- Nb2O2F3 in C2/c, (110) surface, ending in F over F, Nb and O, from the bulk band edges: r2SCAN ionization energy 4.7 eV
- B20 RuGe in P213, (110) surface, ending in Ge over RuGe, from the bulk band edges: r2SCAN ionization energy 5.0 eV
- CuNi3O4 in Cmmm, (010) surface, ending in CuNiO2 over O, from the bulk band edges: r²SCAN+U ionization energy 4.1 eV
- rhombohedral CaSrTe2 (10-17) in R-3m, terminated by a half-occupied layer of Ca over Te, from the bulk band edges: r²SCAN+rVV10 ionization energy 4.5 eV
- tetragonal Zn2GeSiP4 (001) in I-4, terminated by a half-occupied layer of ZnGe over 2 P, from the bulk band edges: r2SCAN ionization energy 4.7 eV
- olivine-type Mg2GeS4 (201), terminated by S (out of 3 S) over a half-occupied layer of Mg, MgS, 2 S (out of 3 S) and Ge, from the bulk band edges: HSE06 ionization energy 6.9 eV
- shimazakiite-4O (Ca2B2O5), (001) face, terminated by O over Ca, from the bulk band edges: HSE06 ionization energy 7.1 eV
- Pr2O2Se in P-3m1, (10-10) surface, ending in half a plane of Se over PrO, from the bulk band edges: HSE06 (remark: 4f levels left out) ionization energy 6.0 eV